Within r²SCAN+rVV10, a gain peak (mostly the antisymmetric deformation of CH3 bonded to C) in the infrared difference spectrum (after less before, reacting groups only, field normal to the surface, 20 cm-1 line width) of the step O-H* + SiMe3(OEt) → O-SiMe2(OEt)* + CH4 on α-cristobalite SiO₂(101) surface with 4.9 single silanol groups per nm² (lateral cell size 1.6 nm²) (remark: not checked against measurements; the product may have lower forms) is found to have an IR intensity increase ΔI per cell, as one line of the same peak height of 2.5 km/mol.